First-principles data

r2SCAN+SOC gives Ti4CN2 [I4/mmm] a density of states N(E) averaged over approximately EF ± 0.2 eV of 0.586 states/eV per atom.